(101) surface of α-cristobalite SiO2 with 4.9 Q³ silanols per nm², reaction O-H* + B(OMe)3 → O-B(OMe)2* + MeOH (first ligand exchange), simulation box cross-sectional area: 1.63 nm2 by r²SCAN+rVV10 -> vacuum-aligned highest occupied eigenvalue of the slab in the final state without any gas-phase product -7.39 eV, energy of the slab's lowest unoccupied state relative to the vacuum level after reaction and removal of any gas-phase product -1.27 eV, post-step minus pre-step surface dipole moment per cell (outward positive, any released gas excluded) 0.27 e Å
YAG (Y3Al5O12) in Ia-3d, Fe on Y's site by DFT-HSE06 (remark: this method missed its lab check on levels) -> photoluminescence linewidth at 300 K for recombination of a conduction-band electron with the defect in charge state 0 0.70 eV
amorphous HfO2 on amorphous In3GaZn2O8, Zn atom (bonded to 4 O at 1.86 to 2.02 Å; 2.0 Å from the defect's centre; 1.9 Å into the amorphous In3GaZn2O8 from the interface) at N on O's site with added H (charge +5; spin moment 1 μB; 1.8 Å into the amorphous In3GaZn2O8 from the interface) in a stack by PBEsol ΔSCF on HSE06 geometries (remark: atoms' shifts narrowly missed their lab check; one small model of the interface; the mean of any spin-split line; includes a wider rearrangement of the stack; atoms move off their sites) -> Zn 2p CLS vs. the same atom with the defect absent 1.07 eV
clean Ge(100)-p(2×2) with buckled dimers, band of the Ge-Cl stretch of Cl bonded to Ge (2 modes per cell) at the reacting site after the step MoO2Cl* → MoO2* + Cl* (earlier: MoO2Cl2 dissociates at its bond to Cl), computational cell 1.3 nm² in area by r²SCAN+rVV10 (remark: the product may have lower forms) -> intensity-weighted average harmonic wavenumber 392 1/cm
surface reaction SiH3Cl* → SiH2Cl* + H* over PtSi(011), Si-terminated, axes b < a < c, with a preadsorbed F density of 5.1 per nm², slab area 1.58 × 10⁻¹⁴ cm² per cell by rev-vdW-DF2 (remark: this method missed its lab check on clean surfaces' barriers; the top lies below the separated reactants or products) -> intrinsic activation energy of the surface step, from the adsorbed reactant 0.44 eV
clean (110) surface of molybdenum, band of the antisymmetric C-H stretch of CH3 bonded to Si (2 modes per cell) at the reacting site before the step F* + SiMe3* → SiMe3F (earlier: SiMe3F dissociates at its bond to F), computational cell 1.1 nm² in area by rev-vdW-DF2 -> bond length averaged over the stretching bonds 1.102 Å
one Ti adatom at the triangular-microfaceted B step of the Pd(111) surface by RPBE (remark: the same calculation in r2SCAN+rVV10 missed its lab check on metal adatoms; the adatom is metastable, as it's lower once it enters or rearranges the surface; the slab's magnetism may be an artefact) -> step-foot adsorption energy, E_ads = E(slab+atom) − E(slab) − E(atom) -6.483 eV
bare In0.5Ga0.5As (110) substrate, Cl atom (bonded to Cl) of intact adsorbed Cl2, at a coverage of 0.69/nm² by HSE06 ΔSCF on r²SCAN+rVV10 geometries (remark: its lab check passed, but had no case like this; the alloy is an ordered stand-in; at best metastable, as a reacted form is lower; less sure, as electrons probably drifted into a level that the hole pulls down) -> Cl 2p3/2 BE (vs. E_vac of the adsorbate-free surface, one-point calibration to experiment) 201.27 eV
cubic Y2O3, vacancy-H pair (V_O–H_i), charge -1, C1 symmetry, atom: the defect's H, with 4 Y and 6 O as neighbours by DFT-r2SCAN -> Einstein wavenumber ν̃_E in the stiffest direction with the remaining atoms held fixed 1125 1/cm, second-highest vibrational wavenumber from the single-atom partial Hessian (all other atoms frozen) 1110 1/cm, single-atom vibrational frequency in the softest direction with all other atoms frozen 1003 1/cm
single O2 molecule in an interstitial position in amorphous 1:1 Ga-Zn oxide, located by a void, where at net charge 0 it sits as triplet molecular O2, one end forming a 2.33 Å Zn–O bond and the other O free of metal bonds by DFT-HSE06 (remark: a learned potential made the glass; not checked against measurements, and a related check on crystals missed; one site in one model) -> (0/-) defect level below the bottom of the conduction band 1.40 eV
ordered Hf0.5Zr0.5O2 in #7, Ag substituting for Hf (Ag_Hf), polar orthorhombic phase, Hf and Zr in alternate (001) planes, charge -1, atom: O with 1 Ag at 2.02 Å, 1 Hf at 2.14 Å and 1 Zr at 2.17 Å, 2.0 Å from the defect by r²SCAN ΔSCF (remark: such values missed their lab check) -> O 1s XPS chemical shift vs. the equivalent site in the defect-free crystal -0.31 eV, O 1s BE shift referenced to the mean over O sites in the pristine host -0.53 eV, initial-state contribution to the O 1s core-level shift relative to the same site in the perfect crystal 0.48 eV, core-hole screening component of the oxygen 1s XPS chemical shift vs. the same crystallographic site in the defect-free crystal -0.79 eV
Hf0.5Zr0.5O2 on SiO2 (both amorphous), Zr atom (bonded to 5 O at 1.94 to 2.25 Å and 1 Si at 2.88 Å; 2.0 Å from the defect's centre; 1.2 Å into the amorphous Hf0.5Zr0.5O2 from the interface) at an O vacancy (charge 0; 0.3 Å into the amorphous Hf0.5Zr0.5O2 from the interface) in a stack by PBEsol ΔSCF on HSE06 geometries (remark: atoms' shifts narrowly missed their lab check; one small model of the interface) -> Zr 3d chemical shift from the average binding energy in the bulk-like region of the amorphous Hf0.5Zr0.5O2 in the absence of the defect -0.38 eV, initial-state component of the Zr 3d binding-energy shift, referenced to the average peak position inside the pristine a-Hf0.5Zr0.5O2 -0.35 eV, ΔBE(Zr 3d), final-state component, w.r.t. avg. BE inside defect-free a-Hf0.5Zr0.5O2 -0.03 eV